First-principles data

formula, system, functional, remark, (+1/0) charge transition level above the VBM of amorphous In₂O₃ [eV]
Mg on In's site near the interface of amorphous HfO2 on amorphous In2O3, 3.0 Å into the amorphous In2O3 from interface 1, DFT (r2SCAN), one site in one model; a metastable level in HSE06; the glass itself may hold the carrier; includes a wider rearrangement of the stack; the same calculation in HSE06 missed its lab check, 1.02